DFT results

Bi<sub>2</sub>GeO<sub>5</sub> [Cmc2<sub>1</sub>], (100)-plane biaxial strain: -2% by r²SCAN → distance from oxygen to the furthest atom in its first coordination sphere 2.802 Å, strain perpendicular to the (100) plane 1.476 %